formula  symmetry  theory  remark  highest phonon wavenumber at q = 0 (without LO–TO splitting) [cm^-1]
YPdAu4  F-43m  HSE06  without LO-TO splitting  235
Ba2ZnSeO6  Fm-3m, No. 225  PET-OMat-S (machine-learned potential)  without LO-TO splitting  585